First-principles data

We ran r²SCAN+rVV10 on a free-standing (001) film of 10 cation layers cut from rutile (P42/mnm) GeO2 (2×2 cell, with 4 H2O taken up on each face per 78 Å² cell) (remark: not checked against measurements) and found that its energy above the bulk rutile polymorph (P42/mnm) plus free H2O at 0 K is 160.3 meV per cation. When a free-standing brookite TiO2(210) slab with 4 cation layers (indexed on a 9.2 × 5.4 × 5.1 Å cell, with 4 H2O taken up on each face per 73 Å² cell) is calculated with one-shot HSE06 on r²SCAN+rVV10 orbitals and geometries (remark: not checked against measurements; these methods wrongly put other TiO2 phases below rutile), the energy above the bulk rutile polymorph (P42/mnm) plus free H2O at 0 K is -62.5 meV per cation and the ΔE_bulk of the parent crystal vs. rutile (P42/mnm) is -42.7 meV per cation.